{"formula": "Mg3TaO5", "sg": "I-4m2", "xc": "r²SCAN", "energy of formation [eV/atom]": -2.8}
{"formula": "TiFe4Be8", "sg": "I4/mmm", "xc": "r²SCAN", "net moment [μB/atom]": 0.6}
{"formula": "ZnGeF4", "sg": "Cc", "xc": "r²SCAN", "energy of formation [eV/atom]": -2.3}
{"formula": "Ni3V2O6", "sg": "C2/m", "xc": "r²SCAN", "shear modulus [GPa]": 90, "Young's modulus [GPa]": 231}
{"formula": "Sc4Fe2NiBe", "sg": "R-3m", "xc": "GGA-PBEsol", "net moment [μB/atom]": 0.2}
{"formula": "Th2PaAuAs2", "sg": "P-3m1", "xc": "HSE06", "computed band gap [eV]": 0.0}
{"formula": "Zn3MoO6", "sg": "Pa-3", "xc": "r²SCAN", "computed least direct gap [eV]": 2.29}
{"formula": "Ti2W2C3", "sg": "R-3m", "case": "(10-17) surface", "xc": "r²SCAN", "work function [eV]": 4.1}
{"formula": "FeAlRh2O6", "sg": "P-6m2", "xc": "r2SCAN+U", "energy of formation [eV/atom]": -1.8}
{"formula": "NiRuTaTe2", "sg": "P2_1/m", "xc": "r2SCAN+rVV10", "net moment [μB/atom]": 0.0}
{"formula": "Fe2Rh3Si", "sg": "P2/m", "xc": "r²SCAN", "energy of formation [eV/atom]": -0.5}
{"formula": "BaCu4O5", "sg": "C2/m", "xc": "r²SCAN", "volume [Å³/atom]": 14}